Experiment gives unstrained Zn2SiO4 (willemite, R-3) a refractive index of 1.69 (at 589 nm, single value). We ran r2SCAN+D3(BJ)-ATM on zinc silicate phase III (+0.5% (010) biaxial strain) and found that its mean electronic dielectric constant ε∞ is 2.992 and its long-wavelength index of refraction (isotropic average) is 1.730.
When BaSrPt2Ga2 [P-3m1] is calculated with DFT-PBEsol, the bulk resistivity at room temperature is 23.1 micro-ohm cm.
When Au2CuLa [I4/mmm] is calculated with DFT-r2SCAN, the enthalpy of formation is -0.46 eV per atom.
When IrNiSn4 [P4/mmm] (on the lattice of CoNiSn4) is calculated with DFT-r2SCAN, the mean nearest-neighbour (NN) spacing is 2.654 Å and the average distance from the Ir site to its 8 nearest neighbors is 2.698 Å.
When AlZn2YMg [I-4m2] is calculated with PET-OMat-S (machine-learned potential) (remark: without LO-TO splitting), the top zone-centre optical mode is 293 cm⁻¹.
We ran rMS-RPBEl on VPb2O4 [I4/mmm] (in the unit cell of Ba2VO4) and found that its maximum atom-resolved spin moment is 1.009 μ_B.
When TiTa2Si2 [P4/mbm] is calculated with DFT-PBEsol, the cell volume per atom is 15.2 Å^3/atom.
We ran AM05 on AlWNb [I4mm] and found that its calculated bandgap energy is 0.00 eV.